{"formula": "Ba2 Cu2 O3 S1", "sg": "No. 69", "xc": "DFT-r2SCAN", "mean distance from S to its 2 nearest neighbours [Å]": 2.211}